DFT results

LAK + Boltzmann transport with a constant mean free path gives CaCu₂P₂ [I4/mmm] (r2SCAN-relaxed structure) (remark: the same calculation in r2SCAN missed its lab check; the mean Hall coefficient's sign depends on the scattering that is assumed) a normal Hall coefficient at 295 K (low field along a, negative for n-type conduction) of -0.760 ×10⁻¹⁰ m³/C, a RH (ordinary, B → 0, B ∥ c, T = 295 K, negative if electron-like) of -11.0 ×10⁻¹⁰ m³/C and an ordinary RH at 295 K (low-field limit, directional average, negative if electron-like) of -4.17 ×10⁻¹⁰ m³/C.
r2SCAN + Boltzmann transport with a constant mean free path gives Nb₃Be₂ [P4/mbm] (r2SCAN-relaxed structure) (remark: this method missed its lab check) a normal Hall coefficient at 295 K (low field along a, negative for n-type conduction) of 1.47 ×10⁻¹⁰ m³/C, a RH (ordinary, B → 0, B ∥ c, T = 295 K, negative if electron-like) of 3.62 ×10⁻¹⁰ m³/C and an ordinary RH at 295 K (low-field limit, directional average, negative if electron-like) of 2.19 ×10⁻¹⁰ m³/C.
r2SCAN + SOC + Boltzmann transport with a constant mean free path predicts that Ti2Ni-type Hf₂Rh (r2SCAN-relaxed structure) (remark: the same calculation in r2SCAN missed its lab check; the mean Hall coefficient's sign depends on the scattering that is assumed; may not be converged) has an ordinary Hall effect (OHE) coefficient at 295 K (weak field, negative for electrons) of 1.32 ×10⁻¹⁰ m³/C.
r2SCAN + SOC + Boltzmann transport with a constant relaxation time predicts that Zr₅Sb₃Se [P6₃/mcm] (r2SCAN-relaxed structure) (remark: the same calculation in r2SCAN missed its lab check on Hall coefficients for a constant mean free path) has a normal Hall coefficient at 295 K (low field along a, negative for n-type conduction) of 1.90 ×10⁻¹⁰ m³/C, a RH (ordinary, B → 0, B ∥ c, T = 295 K, negative if electron-like) of 10.5 ×10⁻¹⁰ m³/C and an ordinary RH at 295 K (low-field limit, directional average, negative if electron-like) of 4.78 ×10⁻¹⁰ m³/C.
r2SCAN + Boltzmann transport with electron-phonon scattering gives antiperovskite Sc₃SnC (remark: this method missed its lab check on Hall coefficients for a constant mean free path) an ordinary Hall effect (OHE) coefficient at 295 K (weak field, negative for electrons) of -4.04 ×10⁻¹⁰ m³/C and a phonon-limited Hall mobility μH at 295 K of 16 cm²/(V s).
HSE06 + Boltzmann transport with a constant mean free path gives LaNiPO [P4/nmm] (r2SCAN structure) (remark: the same calculation in r2SCAN missed its lab check; a component's sign depends on the scattering that is assumed; so anisotropic that a polycrystal's value can lie far from the mean; numerically unsure, as it hardly conducts in one direction) a normal Hall coefficient at 295 K (low field along a, negative for n-type conduction) of -0.422 ×10⁻¹⁰ m³/C, a RH (ordinary, B → 0, B ∥ c, T = 295 K, negative if electron-like) of -1.05 ×10⁻¹⁰ m³/C and an ordinary RH at 295 K (low-field limit, directional average, negative if electron-like) of -0.631 ×10⁻¹⁰ m³/C.
r2SCAN + SOC + Boltzmann transport with a constant mean free path gives C15 HfMo₂ (r2SCAN-relaxed structure) (remark: the same calculation in r2SCAN missed its lab check) an ordinary Hall effect (OHE) coefficient at 295 K (weak field, negative for electrons) of 0.009 ×10⁻¹⁰ m³/C.
LAK + Boltzmann transport with a constant relaxation time gives hexagonal BaTiS₃ [P6₃/mmc] (r2SCAN-relaxed structure) (remark: the same calculation in r2SCAN missed its lab check on Hall coefficients for a constant mean free path; its Fermi surface is small, so slight doping could change this greatly; it has a gap, or nearly one, in some functional, so may be no metal; a component's sign depends on the scattering that is assumed; may not be converged) a normal Hall coefficient at 295 K (low field along a, negative for n-type conduction) of -1320 ×10⁻¹⁰ m³/C, a RH (ordinary, B → 0, B ∥ c, T = 295 K, negative if electron-like) of -1080 ×10⁻¹⁰ m³/C and an ordinary RH at 295 K (low-field limit, directional average, negative if electron-like) of -1240 ×10⁻¹⁰ m³/C.
PBEsol + Boltzmann transport with a constant mean free path predicts that LaCu2 [P6/mmm] (r2SCAN structure) (remark: the same calculation in r2SCAN missed its lab check; the mean Hall coefficient's sign depends on the scattering that is assumed) has a normal Hall coefficient at 295 K (low field along a, negative for n-type conduction) of 0.365 ×10⁻¹⁰ m³/C, a RH (ordinary, B → 0, B ∥ c, T = 295 K, negative if electron-like) of -0.044 ×10⁻¹⁰ m³/C and an ordinary RH at 295 K (low-field limit, directional average, negative if electron-like) of 0.228 ×10⁻¹⁰ m³/C.
r2SCAN + Boltzmann transport with a constant mean free path gives Li2PtSb [F-43m] (r2SCAN structure) (remark: this method missed its lab check) an ordinary Hall effect (OHE) coefficient at 295 K (weak field, negative for electrons) of 2.54 ×10⁻¹⁰ m³/C.
HSE06 + Boltzmann transport with a constant mean free path gives Pd₈In₂Se [P4/mmm] (r2SCAN-relaxed structure) (remark: the same calculation in r2SCAN missed its lab check) a normal Hall coefficient at 295 K (low field along a, negative for n-type conduction) of 4.90 ×10⁻¹⁰ m³/C, a RH (ordinary, B → 0, B ∥ c, T = 295 K, negative if electron-like) of 3.37 ×10⁻¹⁰ m³/C and an ordinary RH at 295 K (low-field limit, directional average, negative if electron-like) of 4.39 ×10⁻¹⁰ m³/C.
r2SCAN + SOC + Boltzmann transport with a constant relaxation time gives hexagonal Laves phase LaOs₂ (r2SCAN-relaxed structure) (remark: the same calculation in r2SCAN missed its lab check on Hall coefficients for a constant mean free path; a component's sign depends on the scattering that is assumed) a normal Hall coefficient at 295 K (low field along a, negative for n-type conduction) of -0.312 ×10⁻¹⁰ m³/C, a RH (ordinary, B → 0, B ∥ c, T = 295 K, negative if electron-like) of -5.71 ×10⁻¹⁰ m³/C and an ordinary RH at 295 K (low-field limit, directional average, negative if electron-like) of -2.11 ×10⁻¹⁰ m³/C.
PBEsol + Boltzmann transport with electron-phonon scattering predicts that Li₂RhGa [F-43m] (remark: the same calculation in r2SCAN missed its lab check on Hall coefficients for a constant mean free path) has an ordinary Hall effect (OHE) coefficient at 295 K (weak field, negative for electrons) of 0.330 ×10⁻¹⁰ m³/C and a phonon-limited Hall mobility μH at 295 K of 4.3 cm²/(V s).
PBEsol + Boltzmann transport with electron-phonon scattering predicts that Ti₂Rh [I4/mmm] (remark: the same calculation in r2SCAN missed its lab check on Hall coefficients for a constant mean free path) has a normal Hall coefficient at 295 K (low field along a, negative for n-type conduction) of -0.009 ×10⁻¹⁰ m³/C, a RH (ordinary, B → 0, B ∥ c, T = 295 K, negative if electron-like) of 4.39 ×10⁻¹⁰ m³/C, an ordinary RH at 295 K (low-field limit, directional average, negative if electron-like) of 1.46 ×10⁻¹⁰ m³/C and a Hall mobility μH limited by electron-phonon scattering (T = 295 K, from orientationally averaged quantities) of 15 cm²/(V s).
HSE06 + Boltzmann transport with a constant relaxation time gives CaCuIn₂ [Cmcm] (after r2SCAN structural relaxation, unit cell with a < c < b) (remark: the same calculation in r2SCAN missed its lab check on Hall coefficients for a constant mean free path) a normal Hall coefficient at 295 K (low field along a, negative for n-type conduction) of -2.58 ×10⁻¹⁰ m³/C, a normal Hall coefficient at 295 K (low field along b, negative for n-type conduction) of 4.92 ×10⁻¹⁰ m³/C, a RH (ordinary, B → 0, B ∥ c, T = 295 K, negative if electron-like) of 4.10 ×10⁻¹⁰ m³/C and an ordinary RH at 295 K (low-field limit, directional average, negative if electron-like) of 2.15 ×10⁻¹⁰ m³/C.
PBEsol + Boltzmann transport with a constant relaxation time predicts that NbSiAs [P4/nmm] (r2SCAN-relaxed structure) (remark: the same calculation in r2SCAN missed its lab check on Hall coefficients for a constant mean free path; the mean Hall coefficient's sign depends on the scattering that is assumed) has a normal Hall coefficient at 295 K (low field along a, negative for n-type conduction) of -12.8 ×10⁻¹⁰ m³/C, a RH (ordinary, B → 0, B ∥ c, T = 295 K, negative if electron-like) of -8.80 ×10⁻¹⁰ m³/C and an ordinary RH at 295 K (low-field limit, directional average, negative if electron-like) of -11.4 ×10⁻¹⁰ m³/C.